Simulation summary

When gaseous BF(NH2)2 (name: diaminofluoroborane) is calculated with PBE0-D3(BJ)//ωB97X-D3(BJ), the vertical ionisation energy (VIE) is 9.55 eV.
We ran HSE06 on interstitial arsenic in zinc-blende GeSi (remark: a lower state may be missing; this method missed its lab check on levels) and found that its PL FWHM (300 K, electron capture, initial charge +1) is 0.27 eV.
When the reaction Ru(Me-amd)2* + H* → Ru(Me-amd)* + HMe-amd* on Ru(10-11) (HMe-amd: N,N'-dimethylacetamidine, Me-amd: N,N'-dimethylacetamidinate) is calculated with harmonic transition-state theory on RPBE//rev-vdW-DF2 (remark: the saddle is only one stage's, and another may be higher; DFT didn't follow the whole path), the log10 of the forward rate constant in s⁻¹ at 200 °C, per site at unit coverages is -9.3, the log10 of the forward rate constant in s⁻¹ at 300 °C, per site at unit coverages is -5.1, the log10 of the forward rate constant in s⁻¹ at 400 °C, per site at unit coverages is -2.2 and the log10 k_b (s⁻¹ per site, unit coverages) at 300 °C is -2.7.
When an O atom (bonded to 2 In and 1 Ga; 3.35 Å from the defect) at an O vacancy (charge +2; the missing O was bonded to 3 In; nearest metals In at 2.1 Å, In at 2.2 Å, In at 2.3 Å, In at 3.2 Å and In at 3.3 Å) in a-InGaZnO (In:Ga:Zn = 3:1:1) is calculated with r2SCAN (remark: not checked against measurements; a learned potential made the glass; without the cell's charged background, about 0.2 eV higher per unit of positive charge; with the core hole its sign may differ), the O 1s XPS binding energy shift (initial-state approximation) referenced to the mean of all O sites in the defect-free film is 0.35 eV and the initial-state ΔBE(O 1s) vs. the same atom without the defect is 0.23 eV.
We ran rev-vdW-DF2 on the Al(CH3)2 + ScI3 → Al(CH3)2I + ScI2 reaction with all species adsorbed on Al/Sc-terminated Al3Sc(111) (remark: the saddle is only one stage's, and another may be higher; the barrier may be too low, as DFT didn't follow the whole path; DFT didn't follow the whole path) and found that its length of the breaking Sc-I bond in the transition state is 3.78 Å, its transition-state Al–I distance for the bond being formed is 2.75 Å, its ν_imag of the transition state (magnitude, slab frozen) is 28 cm-1, its q_Bader(ads) at the TS is -0.45 e and its ZPE correction to E_a,fwd is 0.01 eV.
We ran r2SCAN + Boltzmann transport with a constant mean free path on the zirconium osmium silicide ZrOsSi [No. 62] (r2SCAN-optimized geometry with lattice parameters b < a < c) (remark: this method missed its lab check; it has a gap, or nearly one, in some functional, so may be no metal; the bands' parts of the mean Hall coefficient nearly cancel, so unequal scattering could change even its sign) and found that its single-band carrier concentration at 295 K from the absolute value of the mean R_H is 0.195 ×10²² cm⁻³ and its Hall mobility at 295 K divided by the mean free path in nm is 2.32 cm² V⁻¹ s⁻¹.
We ran ωB97M-V//r2SCAN+rVV10 on an inhibitor layer of trimethylamine (bound by NMe3 → NMe3*) on amorphous Al2O3 surface bearing 7.2 OH groups per nm² (surface cell area 1.11 nm²) (remark: r2SCAN+rVV10 missed its lab check on layers' densities and losses; another form might fill its gaps; one patch of a glass that a learned potential made; the slab has a lower form; this layer may not form) and found that its saturation uptake per unit area, until sites run out or further molecules gain over 0.5 eV less than the first is 0.9 molecules per nm².
We ran RPBE ΔSCF on r2SCAN+rVV10 geometries on a Si atom (bonded to 3 H and N; one of 2 alike) of intact adsorbed trisilylamine on bare C54-TiSi2(001) (coverage 0.64 per nm²) (remark: its lab check passed, but had no case like this; the thin slab distorts; the surface is metastable, as it has a lower form; at best metastable, as a reacted form is lower; a bond of the surface opens) and found that its Si 2p3/2 binding energy (referenced to the Fermi level, calibrated to one measured line) is 101.38 eV and its Si 2p3/2 BE shift from the substrate signal is 2.30 eV.
We ran PBE0-D4//rev-vdW-DF2 on solid Rh2(C14H18)(CO)4 (C14H18 has SMILES CC1=C(C)C2=C(C)C(C)=C(C)C2=C1C) (crystal of discrete molecules packed in P21/c, 4 f.u. in the primitive cell) (remark: the same calculation in rev-vdW-DF2 missed its lab check on differences between like compounds) and found that its ΔE_sub (static, no vibrations) is 113.8 kJ mol⁻¹, its molar enthalpy of sublimation at T = 298 K, taken as the electronic sublimation energy minus 2RT is 108.8 kJ mol⁻¹ and its D4 dispersion contribution to the static sublimation energy is 124.2 kJ mol⁻¹.
We ran RPBE//rev-vdW-DF2 on cyclo-C(CHCH3)CHCHCHCHCH adsorbed on Mo(321) (remark: the same calculation in rev-vdW-DF2 missed its lab check) and found that its formation energy relative to CH4(g) and H2(g) is 7.53 eV.
We ran HSE06 on a tin atom occupying a magnesium lattice site in tetragonal magnesium fluoride (remark: a charge may not be stable) and found that its zero-phonon transition energy for electron capture by the q = +1 defect is 4.97 eV, its E_rel (e⁻ capture at q = +1) is 2.22 eV, its mean phonon energy ħω for electron capture at q = +1 is 63 meV, its S (Huang–Rhys, lower bound) for e⁻ capture at q = +1 is 35.2, its classical electron capture barrier ΔE_b (initial charge +1) is 0.85 eV and its vertical emission energy for radiative electron capture by the +1 state is 2.74 eV.
We ran r2SCAN on an O atom (bonded to 4 In; 3.62 Å from the defect) at interstitial H (charge -1; as a hydroxyl; nearest metals In at 2.4 Å, Zn at 2.5 Å, In at 2.5 Å, In at 2.8 Å and In at 2.9 Å) in a-InGaZnO (In:Ga:Zn = 4:1:1) (remark: such values missed their lab check; a learned potential made the glass; metals trap two of the electrons, and in HSE06 such forms are almost never as stable as charge +1; includes a lasting rearrangement of the glass) and found that its C_Q(¹⁷O) is 2.70 MHz and its quadrupolar asymmetry parameter η_Q is 0.66.
We ran r2SCAN + SOC on intermetallic Hf2Al [No. 140] (relaxed using the r2SCAN functional) and found that its ρλ along the a axis at constant λ is 18.7 ×10⁻¹⁶ Ω m², its (ρ₀λ)_c, constant mean free path is 9.07 ×10⁻¹⁶ Ω m² and its resistivity-mean free path product ρλ in the constant-λ approximation (from the orientationally averaged conductivity) is 13.8 ×10⁻¹⁶ Ω m².
We ran r2SCAN+rVV10 on one HF molecule in low-density amorphous SiO2 (in the ring of 11 Si and 11 O forming one cell's limiting constriction, whose centre lies 2.77 Å from the nearest atom of the undistorted network, shortest contact 1.93 Å for H···O) (remark: not checked against measurements; the glass is a bond-switching model; one of the path's saddles is unconfirmed, so the barrier may be too low; a lower path may be missing) and found that its permeation barrier (highest point on the lowest-barrier path through the glass, relative to the free gas) is -0.24 eV, its E_a for diffusion (highest transition state on the easiest route through the glass vs. the most stable site) is 0.33 eV and its ZPE correction to the permeation barrier is 0.05 eV.
When a Cr atom (bonded to 6 C) of intact adsorbed Cr(CO)6 on bare NiAl(110) (coverage 1.08 per nm²) is calculated with PBEsol ΔSCF on r2SCAN+rVV10 geometries (remark: not checked against measurements; at best metastable, as a reacted form is lower; less sure for a transition metal in a compound), the work-function-corrected Cr 2p3/2 binding energy shift vs. Cr with 6 bonded C neighbours in Cr(CO)6 vapour (Φ of the adsorbate-free surface added) is -1.96 eV.
We ran HSE06 on the magnesium–carbon complex (Mg_Ga–C_O) in monoclinic gallium(III) oxide (lowest formation energy configuration for each q) (remark: the supercell may bias an open shell's anisotropy; not checked against measurements) and found that its biaxial strain coefficient of the formation energy, (001) plane, tensile strain positive, charge state q = 0 is -58 meV/% and its slope of defect formation energy vs. axial tensile strain, uniaxial stress in the [100] direction, q = 0 is 30 meV/%.